{"compound": "RhZrSb", "space_group": "F-43m", "system": "element: Sb", "method": "PBEsol, harmonic", "PBEsol rms displacement of Sb along one axis at 298 K [Å]": 0.065}